Simulation summary

Calculations on RhAsSe in Pca21 with hybrid DFT (HSE06) yield a calculated Eg of 1.49 eV.
Calculations on Hg3ZnTe4 in P-43m with hybrid DFT (HSE06) yield a calculated Eg of 0.49 eV.
With DFT (r2SCAN), we obtain for Ta3Ni11Te2 in I4/mmm, tetragonal a calculated Eg of 0.00 eV.
With hybrid DFT (HSE06), we obtain for AgZn2RhO4 in P-3m1, trigonal a calculated Eg of 2.12 eV.
Calculations on Hf2N2Po in C2/c with HSEsol yield a calculated Eg of 1.35 eV.
Calculations on HfTi3O8 in P-1 with G0W0 with spin-orbit coupling yield a calculated Eg of 4.05 eV.
Calculations on Ag8Be4Sn2TaMoTe16 in P1, triclinic with hybrid DFT (HSE06) yield a calculated Eg of 0.59 eV.
Calculations on iron antimonate in P2/c, monoclinic with hybrid DFT (HSE06) yield a calculated Eg of 3.78 eV.
With DFT (r2SCAN), we obtain for K4Cu2Te2S in P-1, triclinic a calculated Eg of 1.21 eV.
With r2SCAN+rVV10, we obtain for W5N6 in P63/mcm a calculated Eg of 0.00 eV.
Calculations on B7C4N7 in Cc with hybrid DFT (HSE06) yield a calculated Eg of 1.82 eV.
Calculations on MgTlAs in P4/nmm, tetragonal with hybrid DFT (HSE06) yield a calculated Eg of 0.26 eV.